Computed values

With r2SCAN+rVV10, we obtain for KUO₂(BO₃) (No. 1) a computed Eg (direct) of 2.44 eV.

With r2SCAN+rVV10, we obtain for GeSbCl (No. 156) a computed Eg (direct) of 1.59 eV.

Calculations on NaTiON (No. 59) with DFT-HSE06 yield a computed Eg (direct) of 2.05 eV.

With DFT-HSE06, we obtain for Ba₂PdO₃ (No. 71) a computed Eg (direct) of 2.13 eV.